First-principles data

At the r2SCAN+rVV10 level, the 121Sb Mössbauer spectrum of Sr6PtSb2 [P-62m] shows an antimony isomer shift referenced to InSb of 1.33 mm/s, a nuclear quadrupole coupling constant of antimony of 0.12 mm/s, an electric field gradient (EFG) V$_{zz}$ at antimony nuclei of -0.27 ×10²¹ V/m² and an EFG asymmetry (Sb) of 0.00.

At the r2SCAN+rVV10 level, the 121Sb Mössbauer spectrum of tetragonal PuSb [P4/mmm] shows an antimony isomer shift referenced to InSb of 0.61 mm/s, a nuclear quadrupole coupling constant of antimony of 3.14 mm/s, an electric field gradient (EFG) V$_{zz}$ at antimony nuclei of -7.16 ×10²¹ V/m² and an EFG asymmetry (Sb) of 0.00.

At the r2SCAN+rVV10 level, the 121Sb Mössbauer spectrum of monoclinic Cl$_{5}$SbTl$_{2}$ [C2] shows an antimony isomer shift referenced to InSb of -8.11 mm/s, a nuclear quadrupole coupling constant of antimony of 3.84 mm/s, an electric field gradient (EFG) V$_{zz}$ at antimony nuclei of -8.75 ×10²¹ V/m² and an EFG asymmetry (Sb) of 0.23.

According to DFT-r2SCAN, the 121Sb Mössbauer spectrum of Mn5Rh6Sb [Immm] has an antimony isomer shift referenced to InSb of 3.22 mm/s, a nuclear quadrupole coupling constant of antimony of -0.41 mm/s, an electric field gradient (EFG) V$_{zz}$ at antimony nuclei of 0.94 ×10²¹ V/m² and an EFG asymmetry (Sb) of 0.16.

At the DFT-r2SCAN level, the 121Sb Mössbauer spectrum of BiPdSbO6 [P-31c] shows an antimony isomer shift referenced to InSb of 7.17 mm/s, a nuclear quadrupole coupling constant of antimony of -2.31 mm/s, an electric field gradient (EFG) V$_{zz}$ at antimony nuclei of 5.26 ×10²¹ V/m² and an EFG asymmetry (Sb) of 0.00.

According to r2SCAN+rVV10, the 121Sb Mössbauer spectrum of trigonal BaCu$_{2}$LaSb$_{2}$ [P$\bar{3}$m1] has an antimony isomer shift referenced to InSb of 1.89 mm/s, a nuclear quadrupole coupling constant of antimony of 3.04 mm/s, an electric field gradient (EFG) V$_{zz}$ at antimony nuclei of -6.94 ×10²¹ V/m² and an EFG asymmetry (Sb) of 0.00.

According to DFT-r2SCAN, the 121Sb Mössbauer spectrum of monoclinic SSbSc$_{4}$Se$_{2}$ [P2/m] has an antimony isomer shift referenced to InSb of 1.57 mm/s, a nuclear quadrupole coupling constant of antimony of -0.64 mm/s, an electric field gradient (EFG) V$_{zz}$ at antimony nuclei of 1.45 ×10²¹ V/m² and an EFG asymmetry (Sb) of 0.58.

According to r2SCAN+rVV10, the 121Sb Mössbauer spectrum of orthorhombic Ba$_{2}$CaOSb$_{2}$Sr [Immm] has an antimony isomer shift referenced to InSb of 1.51 mm/s, a nuclear quadrupole coupling constant of antimony of 1.82 mm/s, an electric field gradient (EFG) V$_{zz}$ at antimony nuclei of -4.16 ×10²¹ V/m² and an EFG asymmetry (Sb) of 0.55.

At the r2SCAN+rVV10 level, the 121Sb Mössbauer spectrum of orthorhombic CaCs$_{2}$HgSb$_{2}$ [Ibam] shows an antimony isomer shift referenced to InSb of 0.55 mm/s, a nuclear quadrupole coupling constant of antimony of 10.67 mm/s, an electric field gradient (EFG) V$_{zz}$ at antimony nuclei of -24.3 ×10²¹ V/m² and an EFG asymmetry (Sb) of 0.37.

At the DFT-r2SCAN level, the 121Sb Mössbauer spectrum of cubic Ca$_{6}$O$_{8}$Sb [Fm$\bar{3}$m] shows an antimony isomer shift referenced to InSb of -1.81 mm/s and a nuclear quadrupole coupling constant of antimony of 0.00 mm/s.

At the DFT-r2SCAN level, the 121Sb Mössbauer spectrum of monoclinic HNa$_{2}$SbZn [P2$_{1}$/m] shows an antimony isomer shift referenced to InSb of 1.20 mm/s, a nuclear quadrupole coupling constant of antimony of -3.93 mm/s, an electric field gradient (EFG) V$_{zz}$ at antimony nuclei of 8.96 ×10²¹ V/m² and an EFG asymmetry (Sb) of 0.31.

At the DFT-r2SCAN level, the 121Sb Mössbauer spectrum of trigonal Ga$_{2}$O$_{7}$Rb$_{2}$Sb$_{2}$ [P$\bar{3}$m1] shows an antimony isomer shift referenced to InSb of -1.08 mm/s, a nuclear quadrupole coupling constant of antimony of 14.63 mm/s, an electric field gradient (EFG) V$_{zz}$ at antimony nuclei of -33.4 ×10²¹ V/m² and an EFG asymmetry (Sb) of 0.00.

At the r2SCAN+rVV10 level, the 121Sb Mössbauer spectrum of orthorhombic InSbSe$_{5}$Sr$_{2}$ [Cmc2$_{1}$] shows an antimony isomer shift referenced to InSb of -7.50 mm/s, a nuclear quadrupole coupling constant of antimony of 4.99 mm/s, an electric field gradient (EFG) V$_{zz}$ at antimony nuclei of -11.4 ×10²¹ V/m² and an EFG asymmetry (Sb) of 0.02.

At the r2SCAN+rVV10 level, the 121Sb Mössbauer spectrum of rhombohedral I$_{6}$KLi$_{2}$Sb [R$\bar{3}$] shows an antimony isomer shift referenced to InSb of -8.63 mm/s, a nuclear quadrupole coupling constant of antimony of 0.18 mm/s, an electric field gradient (EFG) V$_{zz}$ at antimony nuclei of -0.42 ×10²¹ V/m² and an EFG asymmetry (Sb) of 0.00.

At the DFT-r2SCAN level, the 121Sb Mössbauer spectrum of tetragonal B$_{2}$SbTi$_{5}$ [I4/mcm] shows an antimony isomer shift referenced to InSb of 2.45 mm/s, a nuclear quadrupole coupling constant of antimony of -3.96 mm/s, an electric field gradient (EFG) V$_{zz}$ at antimony nuclei of 9.04 ×10²¹ V/m² and an EFG asymmetry (Sb) of 0.00.

At the r2SCAN+rVV10 level, the 121Sb Mössbauer spectrum of monoclinic Br$_{6}$CrSb [C2] shows an antimony isomer shift referenced to InSb of -9.74 mm/s, a nuclear quadrupole coupling constant of antimony of -0.48 mm/s, an electric field gradient (EFG) V$_{zz}$ at antimony nuclei of 1.09 ×10²¹ V/m² and an EFG asymmetry (Sb) of 0.46.